Simulation summary

## BaSrTi2O6 (space group Fm-3m)
PW91 results
remark: doubtful: the cell and its end members may not have kept one structure
formation energy referenced to the Pm-3m phases of SrTiO3 and BaTiO3: 6.673 meV atom⁻¹